We ran HSE06+BSE on Rb₂KYF₆ (Fm-3m) and found that its Eb (lowest direct exciton) is 1.613 eV, its energy of the lowest optically active exciton is 6.770 eV, its optical absorption threshold at 10 per micron is 6.571 eV, its optical reflectance for 589 nm light is 3.656 % and its n at 589 nm is 1.473.